[r²SCAN and r²SCAN+rVV10] KDyS2 (space group R-3m): electronic part of the relative permittivity (εel) = 4.52, lattice contribution to the permittivity ε_latt = 6.52, refractive index (RI) = 2.13, linear birefringence = 0.258, reflectance in the transparent region below the gap = 0.130, optical polarizability = 13.1 Å³ per formula unit
[r²SCAN+rVV10] Ba3Sb2S7 (space group C2/c, no. 15), T/K = 300: cubic-to-harmonic force ratio in percent at classical thermal displacements = 21, percent of heat-carrying phonon scattering due to four-phonon processes = 5, percentage contribution of tunneling to thermal conductivity = 17
[r²SCAN + spin-orbit coupling] Ta3SBr7 (space group Cm), holes (remark: The undoped crystal's own electrons and holes change the coefficient by 10 μV/K or more up to 10¹⁸ per cm³ at 600 K and up to 10¹⁹ at 900 K, and the second set's often at heavier doping and lower temperature too. Those values, of which some even have their sign reversed, hang on the gap, and on giving electrons and holes the same relaxation time. r2SCAN usually makes a gap too narrow. HSE06 gives these bands a gap of 1.58 eV; The holes are so heavy that they may hop rather than move in bands, which the calculation assumes): Seebeck coefficient at 300 K and a carrier concentration of 1e+18 cm⁻³ = 751 μV K⁻¹, Seebeck coefficient at 300 K and a carrier concentration of 1e+19 cm⁻³ = 553 μV K⁻¹, Seebeck coefficient at 300 K and a carrier concentration of 1e+20 cm⁻³ = 354 μV K⁻¹, Seebeck coefficient at 300 K and a carrier concentration of 1e+21 cm⁻³ = 151 μV K⁻¹
[r2SCAN meta-GGA] Sr3YbRhO6 (space group R-3c), at 600 K: frequency at 50% cumulative lattice thermal conductivity = 64 1/cm, frequency at 90% cumulative lattice thermal conductivity = 168 1/cm